PBEsol ΔSCF on r2SCAN+rVV10 geometries run on bare Ge(100), with buckled dimers (p(2×2)), surface Ge atom (bonded to 3 Ge, and to Hf of the adsorbate; 0.3 Å below the adsorbate-free surface's top heavy atom) beside intact adsorbed HfCl4, coverage 0.78 per nm² (remark: its lab check passed, but had no case like this; a 3p hole stands in for the 3d one) finished: germanium 3d5/2 ionisation energy referred to the adsorbate-free surface's vacuum level after calibration against a single measured line = 33.53 eV, Ge 3d5/2 binding energy shift relative to the substrate peak = -0.29 eV